At the HSE06 with spin–orbit coupling level, electrons in the conduction band of triclinic Ga₂S₂Te₂Zn in P1 shows a 600 K Seebeck coefficient when doped to 1e+18 carriers per cubic centimeter of -506 μV K⁻¹, a 600 K Seebeck coefficient when doped to 1e+19 carriers per cubic centimeter of -317 μV K⁻¹, a 600 K Seebeck coefficient when doped to 1e+20 carriers per cubic centimeter of -168 μV K⁻¹ and a 600 K Seebeck coefficient when doped to 1e+21 carriers per cubic centimeter of -73 μV K⁻¹.